Si-CH3-capped amorphous SiO2 with 4.1 groups per nm², one impact of a neutral 50 eV Ar atom, incident along the normal, on a line that passes 0.98 Å from H 1.2 Å above the top and 1.54 Å from H 1.4 Å above the top, slab at 0 K / r2SCAN molecular dynamics (remark: the total energy wasn't well conserved; one trajectory, not a mean; a learned potential made the glass) / largest recoil energy imparted to any one oxygen atom of the target 3.57 eV / largest recoil energy imparted to any one silicon atom of the target 1.84 eV / largest recoil energy imparted to any one carbon atom of the target 6.18 eV / largest recoil energy imparted to any one hydrogen atom of the target 1.54 eV